{"formula": "rhombohedral Mg2TeSe (01-15)", "sg": "R3m, #160", "xc": "r2SCAN+rVV10", "remark": "may be polar", "surface energy [J/m²]": 0.67}
{"formula": "cubic Fe5Co3 (211)", "sg": "Im-3m, #229", "xc": "r2SCAN meta-GGA", "surface energy [J/m²]": 2.91}
{"formula": "trigonal TlBaIO6 (10-12)", "sg": "P312, #149", "xc": "r2SCAN meta-GGA", "remark": "may be polar", "surface energy [J/m²]": 0.83}
{"formula": "Zr2Ge", "sg": "I4/mcm", "case": "(332) surface", "xc": "DFT (PBEsol)", "surface energy [J/m²]": 2.09}
{"formula": "orthorhombic CaAu (150)", "sg": "Cmcm, #63", "xc": "r2SCAN+rVV10", "surface energy [J/m²]": 0.89}
{"formula": "Mg2Co5B4", "sg": "Fmmm", "case": "(130) surface", "xc": "r2SCAN meta-GGA", "surface energy [J/m²]": 2.18}
{"formula": "trigonal In2Sb4S9 (10-12)", "sg": "P-3c1, #165", "xc": "r2SCAN+rVV10", "remark": "perhaps lowered by a distortion", "surface energy [J/m²]": 0.26}
{"formula": "LaRuSi3", "sg": "I4mm", "case": "(213) surface", "xc": "r2SCAN meta-GGA", "surface energy [J/m²]": 1.50}
{"formula": "monoclinic Tl5As (100)", "sg": "C2/m, #12", "xc": "r2SCAN meta-GGA", "surface energy [J/m²]": 0.23}
{"formula": "monoclinic Ba4P2O (21-1)", "sg": "P21/c, #14", "xc": "r2SCAN meta-GGA", "surface energy [J/m²]": 0.52}
{"formula": "SrMg4Ni", "sg": "Pmma", "case": "(001) surface, no spin", "xc": "r2SCAN meta-GGA", "surface energy [J/m²]": 0.68}
{"formula": "Ru2Ge3", "sg": "Pbcn", "case": "(021) surface", "xc": "r2SCAN meta-GGA", "surface energy [J/m²]": 1.59}